Computed values

C49 HfSi2 (space group Cmcm), (110) surface, 7.1 Å film | PET-OMAD-S (machine-learned potential) | surface energy 2.01 J/m²
Ga₂SbBi (space group No. 160), neutral Bi vacancy (V(Bi)), 28-atom cell | revPBE+D3(BJ) | density of states N(E) averaged over approximately EF ± 0.4 eV 0.224 states/eV per atom
PdCo (space group No. 59), (100)-oriented surface, 7.9 Å film | GGA-PBEsol | total magnetic moment per atom 1.13 μB/atom
V2S2SeTe (space group P3m1), neutral S vacancy (site 3 of 4), 36-atom cell | PBE+D3(BJ) | density of states N(E) averaged over approximately EF ± 0.4 eV 0.666 states/eV per atom | spin polarisation of the electronic states near the Fermi level -18.44 % | total magnetic moment per cell 6.971 μ_B | max. atomic spin moment ms 0.757 μ_B
CaF₂ (space group No. 26), (010)-oriented surface, 12.5 Å film | r2SCAN meta-GGA | mean NN distance 2.247 angstrom | separation of the film's two opposite outermost atomic planes 11.12 angstrom | shortest interatomic distance 2.120 angstrom
D03 CoFe₃ (space group No. 225), (110)-oriented surface, 4.0 Å film | GGA-PBE | surface energy 2.34 J/m²
Sb2SeTe2 (space group Pm), sheet, 1 layer | PBE+D3(BJ) (remark: doubtful) | E_vac − E_VBM 5.08 eV
GeSi₂N₄ (space group No. 11), neutral N vacancy (V(N)) (site 3 of 4), 28-atom cell | RPBE (remark: doubtful) | total magnetic moment per cell 0.500 μ_B | max. atomic spin moment ms 0.110 μ_B
GaInO₃ (space group No. 155), neutral In vacancy (V(In)), 40-atom cell, from the pure elements | GGA-PBEsol | defect formation enthalpy ΔHf 8.03 eV
GaIn₅PSb₂As₃ (space group No. 8) | HSE06 hybrid DFT (remark: doubtful: the step to a band edge, which was taken from another method's bands, may not hold here) | calculated band gap Eg 0.00 eV
hexagonal Rb3Sb (space group P63/mmc), (0001) surface, 11.1 Å film | HSE06@PBE | calculated direct gap Eg,dir 0.945 eV; vs measured: Rb3Sb (cubic, Li3Bi type, Fm-3m): band gap = 1.0 eV (p-type)
Pb₂STe (space group No. 166), Se on the S site (Se(S)), 1 in 7 | GGA-PBEsol | calculated maximum gap around the Fermi energy 0.389 eV | calculated energy of the lowest unoccupied state relative to the highest occupied state 0.389 eV